First-principles data

- NiIrGe2 [P21/m]: DFT (r2SCAN) distance between the nearest nickel and germanium atoms 2.40 Å, distance between the nearest iridium and germanium atoms 2.44 Å
- monoclinic C16H12Cl2N2S3 [C2/c]: r2SCAN+rVV10 energy above the convex hull 303 meV atom⁻¹, atomisation energy per atom 4.91 eV atom⁻¹, density ρ 1.61 g/cm^3